Computed values

According to GGA-PBE, a thin film exposing the (111) face of rhodium (roughly 9 Å in thickness, outermost Rh sites occupied by Cu) has a vacuum work function of 4.7 eV. According to PW91, the (100) surface plane of Ni₃Fe intermetallic [#139] (5.2 Å slab) has a vacuum work function of 4.5 eV. According to GGA-PBE, the (100) surface of YB4 [P4/mbm] (7.1 Å film) has a vacuum work function of 3.7 eV. Experiment gives YB4 (phase not stated) a work function of 3.2 eV (1530 to 1890 K, Richardson value, powder cathode on Ta after conditioning, thermionic emission). According to GGA-PBEsol, substitutional As on the Te site (As_Te) (next to 1 Bi and 2 Sb) in a sheet of ordered BiSbSe₀.₅Te₂.₅ (with 20% arsenic) has a vacuum work function of 5.1 eV. At the PW91 level, a neutral Zr vacancy (V_Zr) in a sheet of zirconium tantalum sulfide ZrTaS₄ (calculated in a cell of 36 atoms) shows a vacuum work function of 5.5 eV. At the rSCAN level, the (10-10) surface of NiAuSn2 [P-3m1] (10.8 Å film) shows a vacuum work function of 4.5 eV. According to BLYP, the (010) surface plane of Pt₃Au₂Ag intermetallic [#38] (5.5 Å slab) has a vacuum work function of 5.0 eV. At the GGA-PBEsol level, the (110) surface plane of rhenium aluminum boride Re₂AlB₂ [#65] (5.9 Å slab) shows a vacuum work function of 4.9 eV. At the revPBE+SOC level, ordered NbAs₀.₅P₀.₅(010) surface [#44] (6.8 Å slab) shows a vacuum work function of 4.5 eV. According to GGA-PBEsol, the (010) surface of TaNbAsP [Imm2] (8.5 Å film) has a vacuum work function of 4.7 eV. At the PBE+D3(BJ) level, a sheet of Ta2PdSe6 [C2/m] (1 layer) shows a vacuum work function of 5.1 eV. At the revPBE level, the (100) surface of WGeSi [Cmmm] (9.2 Å film) shows a vacuum work function of 4.3 eV.